## PtI2 (C2/m)
r²SCAN+rVV10 results
volume: 33.6 Å³ per atom